* MgZnGeSiO6 (R3): PBE density 4.914 g/cm³, mean distance to the nearest neighbour 1.865 Å, lattice constant a 4.912 Å, lattice constant c 13.90 Å, mean distance from Zn to its 3 nearest neighbours 2.007 Å, mean distance from Mg to its 3 nearest neighbours 2.031 Å
* θ-Al2Cu: PBE density 4.363 g/cm³, mean distance to the nearest neighbour 2.534 Å; vs experiment: density = 4.34 g/cm³ (θ, tetragonal)
* AlGa5N6 (P31m): PBE density 5.497 g/cm³, mean distance to the nearest neighbour 1.940 Å, lattice constant a 5.547 Å, lattice constant c 5.211 Å, mean distance from Ga to its 4 nearest neighbours 1.970 Å
* Hf2CSi (Pmc21): r2SCAN density 11.66 g/cm³, mean distance to the nearest neighbour 2.349 Å, lattice constant a 3.406 Å, lattice constant b 4.990 Å, lattice constant c 6.656 Å, mean distance from Hf to its 7 nearest neighbours 2.607 Å
* κ-Fe3AlC: PBEsol density 6.816 g/cm³
* rhombohedral BiAlO3 (R3c): PBEsol density 8.573 g/cm³, mean distance to the nearest neighbour 1.974 Å, lattice constant a 5.363 Å, lattice constant c 13.25 Å, mean distance from Al to its 6 nearest neighbours 1.923 Å; vs experiment: density = 8.201 g/cm³ (perovskite, from unit-cell volume), a = 5.375, c = 13.393 Å (trigonal)
* Pb2Si4C5Ge (Cm): r2SCAN (remark: doubtful: a reported test of magnetic order or of stability may not show what is said of it) density 5.185 g/cm³, mean distance to the nearest neighbour 1.967 Å, lattice constant a 21.14 Å, lattice constant b 3.120 Å, lattice constant c 6.404 Å, β of the conventional cell 90.66 °
* Al3BP4 (P-43m): LDA density 2.539 g/cm³, mean distance to the nearest neighbour 2.147 Å, lattice constant a 5.205 Å, mean distance from B to its 4 nearest neighbours 2.033 Å, mean distance from Al to its 4 nearest neighbours 2.337 Å
* Sn3SiGe3C (P3m1): PBEsol density 5.414 g/cm³, mean distance to the nearest neighbour 2.408 Å, lattice constant a 3.993 Å, lattice constant c 13.64 Å, mean distance from Ge to its 4 nearest neighbours 2.442 Å, mean distance from C to its 4 nearest neighbours 2.303 Å
* La3Y3Nb2O14 (Pm): r2SCAN density 5.897 g/cm³, mean distance to the nearest neighbour 2.106 Å, lattice constant a 6.539 Å, lattice constant b 7.645 Å, lattice constant c 6.570 Å, β of the conventional cell 110.4 °
* TiCo2InN (P4/mmm): PBEsol density 8.095 g/cm³, mean distance to the nearest neighbour 2.117 Å, mean distance from Ti to its 2 nearest neighbours 1.994 Å, mean distance from Co to its 2 nearest neighbours 1.946 Å
* Cd3ZnSeSTe2 (Cm): PBEsol density 5.598 g/cm³, mean distance to the nearest neighbour 2.521 Å, lattice constant a 8.612 Å, lattice constant b 8.700 Å, lattice constant c 6.088 Å, β of the conventional cell 90.19 °